Formula & Symmetry & System & Theory & Remark & Result \\
\hline
BaSr2CaPt & P4/mmm, no. 123 & - & PBEsol & - & D(E) averaged from about 0.2 eV below to about 0.2 eV above EF 0.709 states/eV per atom; Voigt–Reuss–Hill shear modulus 13.30 GPa; modulus of elasticity (Hill average) 33.91 GPa; C11 51.25 GPa; C12 11.05 GPa; C13 13.31 GPa \\
Ti2FeIr2PdAl2 & P-4m2, no. 115 & (001)-plane biaxial strain: +2% & r2SCAN & - & D(E) averaged from about 0.2 eV below to about 0.2 eV above EF 0.438 states/eV per atom; spin polarisation of the electronic states near the Fermi level 24.34 %; highest spin moment of any atom 1.602 μ_B; strain energy Es 2.615 meV/atom; average of the two in-plane principal stresses (tension taken as positive) 1.124 GPa \\
CdSn3O4 & Amm2, no. 38 & - & r2SCAN+D3(BJ) & - & D(E) averaged from about 0.2 eV below to about 0.2 eV above EF 0.030 states/eV per atom \\
SrPtCu & P-6m2 & on the lattice of SrPtZn & PBEsol & - & D(E) averaged from about 0.2 eV below to about 0.2 eV above EF 0.386 states/eV per atom; average vF 6.608 10⁵ m/s; polarization-averaged intraband plasma energy 4.491 eV; ħω_p,ab 4.982 eV; ħω_p,c 3.298 eV; direction-averaged ρλ 17.16 10⁻¹⁶ Ω m² \\
TaPtSi & P63mc, no. 186 & - & r2SCAN & - & D(E) averaged from about 0.2 eV below to about 0.2 eV above EF 0.584 states/eV per atom; polarization-averaged intraband plasma energy 3.579 eV; ħω_p,ab 3.633 eV; ħω_p,c 3.470 eV; direction-averaged ρλ 13.83 10⁻¹⁶ Ω m²; resistivity–mean free path product in the basal plane 13.24 10⁻¹⁶ Ω m² \\
1T-niobium ditelluride & P-3m1, no. 164 & - & optB86b-vdW & - & D(E) averaged from about 0.2 eV below to about 0.2 eV above EF 0.693 states/eV per atom; average vF 4.265 10⁵ m/s \\
VRu2Zn & P4/mmm & -1.5% uniaxial strain along [110] & LDA & - & D(E) averaged from about 0.2 eV below to about 0.2 eV above EF 0.650 states/eV per atom; average vF 3.669 10⁵ m/s; strain energy Es 2.674 meV/atom; σ (uniaxial, tension positive) -4.448 GPa \\
RuIrGe2 & P4/mmm & on the lattice of RuNiGe2 & PBEsol & - & D(E) averaged from about 0.2 eV below to about 0.2 eV above EF 0.612 states/eV per atom; average vF 4.027 10⁵ m/s; polarization-averaged intraband plasma energy 6.761 eV; ħω_p,ab 6.775 eV; ħω_p,c 6.733 eV; direction-averaged ρλ 8.350 10⁻¹⁶ Ω m² \\
LaZr3N4 & Cmmm, no. 65 & - & HSE06 & - & D(E) averaged from about 0.2 eV below to about 0.2 eV above EF 0.276 states/eV per atom \\
Sr2Bi3 & Immm, no. 71 & in the Ba2Bi3 lattice & PBEsol & - & D(E) averaged from about 0.2 eV below to about 0.2 eV above EF 0.464 states/eV per atom \\
ordered TiIn0.5Ga0.5 & P4/mmm, no. 123 & in the Ti2InAl lattice & HSE06 & - & D(E) averaged from about 0.2 eV below to about 0.2 eV above EF 0.499 states/eV per atom; average vF 4.321 10⁵ m/s \\
TiVRu2Si4 & P4/mmm & - & HSE06 & doubtful: the cells may be in different spin or electronic states, so their differences needn't come from the stated change & D(E) averaged from about 0.2 eV below to about 0.2 eV above EF 0.380 states/eV per atom \\
tetragonal YC2 & I4/mmm & - & OFR2 & - & D(E) averaged from about 0.2 eV below to about 0.2 eV above EF 0.254 states/eV per atom; average vF 9.376 10⁵ m/s \\
Mg2NiGa3 & Pmm2, no. 25 & in the Mg2PdGa3 lattice & r2SCAN+rVV10 & - & D(E) averaged from about 0.2 eV below to about 0.2 eV above EF 0.344 states/eV per atom \\
LiAg & R-3m, no. 166 & - & r2SCAN+D3(BJ)-ATM+SOC & - & D(E) averaged from about 0.2 eV below to about 0.2 eV above EF 0.306 states/eV per atom; average vF 10.82 10⁵ m/s \\
YNiNS & R-3m, no. 166 & - & r2SCAN+D3(BJ) & - & D(E) averaged from about 0.2 eV below to about 0.2 eV above EF 0.524 states/eV per atom \\
LaNiO4 & P-1, no. 2 & -2% uniaxial deformation along [001] & PBEsol & - & D(E) averaged from about 0.2 eV below to about 0.2 eV above EF 0.515 states/eV per atom; spin polarisation of the electronic states near the Fermi level -79.88 %; highest spin moment of any atom 0.516 μ_B; strain energy Es 1.296 meV/atom; σ (uniaxial, tension positive) -1.576 GPa \\
La4CSeS2 & P2/m, no. 10 & - & HSE06 & - & D(E) averaged from about 0.2 eV below to about 0.2 eV above EF 0.271 states/eV per atom \\
Pt3Ag2 & P-3m1, no. 164 & - & LDA & - & D(E) averaged from about 0.2 eV below to about 0.2 eV above EF 0.825 states/eV per atom \\
Ti6Ga2C & P4/mmm, no. 123 & +1% uniaxial deformation along [001] & LDA & - & D(E) averaged from about 0.2 eV below to about 0.2 eV above EF 1.037 states/eV per atom; strain energy Es 0.577 meV/atom; σ (uniaxial, tension positive) 1.425 GPa \\
ordered Rh2Ga0.5Al0.5Sn & Pmmm, no. 47 & in the Co4GaAlSn2 lattice & BLYP & - & D(E) averaged from about 0.2 eV below to about 0.2 eV above EF 0.690 states/eV per atom \\
CdNi2Si2 & I4/mmm, no. 139 & - & PBEsol & - & D(E) averaged from about 0.2 eV below to about 0.2 eV above EF 0.483 states/eV per atom; C11 170.0 GPa; C12 99.16 GPa; C13 123.2 GPa; C33 204.0 GPa; C44 -12.57 GPa \\
molybdenum monoarsenide (MoAs) & P4/nmm, no. 129 & in the MoSi lattice & r2SCAN & - & D(E) averaged from about 0.2 eV below to about 0.2 eV above EF 0.415 states/eV per atom; average vF 6.467 10⁵ m/s; polarization-averaged intraband plasma energy 6.358 eV; ħω_p,ab 6.752 eV; ħω_p,c 5.487 eV; direction-averaged ρλ 8.994 10⁻¹⁶ Ω m² \\
Sb2AlP2As & P-3m1 & - & r2SCAN & - & D(E) averaged from about 0.2 eV below to about 0.2 eV above EF 0.346 states/eV per atom; Voigt–Reuss–Hill shear modulus 44.80 GPa; modulus of elasticity (Hill average) 114.2 GPa; C11 135.9 GPa; C12 54.55 GPa; C13 60.94 GPa \\
AlB2-type NbB2 & P6/mmm & +3.6% shear strain between [11-20] and [0001] & BLYP & - & D(E) averaged from about 0.2 eV below to about 0.2 eV above EF 0.380 states/eV per atom; average vF 7.560 10⁵ m/s; strain energy Es 7.115 meV/atom; stress in shear 6.503 GPa \\
manganese (Mn) & R-3m, no. 166 & (0001)-plane biaxial strain: -2% & HSE06 & - & D(E) averaged from about 0.2 eV below to about 0.2 eV above EF 0.856 states/eV per atom; average vF 3.747 10⁵ m/s; strain energy Es 19.87 meV/atom; average of the two in-plane principal stresses (tension taken as positive) -16.07 GPa \\
ZnPt2Si2 & C2/m, no. 12 & - & rev-vdW-DF2 & - & D(E) averaged from about 0.2 eV below to about 0.2 eV above EF 0.290 states/eV per atom \\
MgLaRu2Ge2 & P4mm & - & PBEsol & - & D(E) averaged from about 0.2 eV below to about 0.2 eV above EF 0.433 states/eV per atom; Voigt–Reuss–Hill shear modulus 44.47 GPa; modulus of elasticity (Hill average) 115.5 GPa; C11 195.9 GPa; C12 69.99 GPa; C13 54.62 GPa \\
HfMo5 & P4/mmm, no. 123 & - & LDA & - & D(E) averaged from about 0.2 eV below to about 0.2 eV above EF 0.537 states/eV per atom \\
Hf2Ga & I4/mcm & - & PBEsol & - & D(E) averaged from about 0.2 eV below to about 0.2 eV above EF 0.934 states/eV per atom; polarization-averaged intraband plasma energy 4.238 eV; ħω_p,ab 3.643 eV; ħω_p,c 5.230 eV; direction-averaged ρλ 11.35 10⁻¹⁶ Ω m²; resistivity–mean free path product in the basal plane 13.90 10⁻¹⁶ Ω m² \\
Hf2ZnAl3 & R-3m, no. 166 & - & r2SCAN & - & D(E) averaged from about 0.2 eV below to about 0.2 eV above EF 0.388 states/eV per atom \\
Au2Zn3 & P-3m1 & - & PBEsol & - & D(E) averaged from about 0.2 eV below to about 0.2 eV above EF 0.305 states/eV per atom \\